HSE06 predicts that a Si vacancy near the interface of pseudomorphic Si₀.₅Ge₀.₅ on Si(001) (0.7 Å into the Si0.5Ge0.5 from interface 1, at a site bonded to 2 Ge + 2 Si) (remark: one site in one model; this method missed its lab check) has a transition level above valence band of Si0.5Ge0.5 (0/-1) of 0.27 eV, a transition level below conduction band of Si0.5Ge0.5 (0/-1) of 0.46 eV, a transition level above valence band of Si (0/-1) of 0.79 eV, a transition level below conduction band of Si (0/-1) of 0.34 eV, a transition level above valence band of Si0.5Ge0.5 (-1/-2) of 0.55 eV and a transition level below conduction band of Si0.5Ge0.5 (-1/-2) of 0.19 eV.